Calculated properties

Within r²SCAN, Hf₅ScAu₈ in Amm2, #38 is found to have a Hf–neighbour distance averaged over the 5 closest atoms of 2.880 angstrom.